Simulation summary

surface-fluorinated (-111)-oriented monoclinic HfO$_2$ (fluorine areal density 18.3 nm⁻²), Hf atom (bonded to 4 Cl, and to 2 F of the surface) of intact adsorbed HfCl4, adsorbate coverage of 0.76 per nm²
functional: r²SCAN ΔSCF on r²SCAN+rVV10 geometries
remark: not checked against measurements; the surface is metastable, as it has a lower form; partly dissociated, with a bond stretched by over 18%; a bond of the surface opens; less sure for a transition metal in a compound
core-level Hf 4f7/2 binding-energy shift (relative to Hf bonded to 4 Cl in gaseous HfCl4): -0.61 eV
initial-state part of the Hf 4f7/2 shift (relative to Hf bonded to 4 Cl in gaseous HfCl4): 0.29 eV
final-state (screening) part of the Hf 4f7/2 shift (relative to Hf bonded to 4 Cl in gaseous HfCl4): -0.90 eV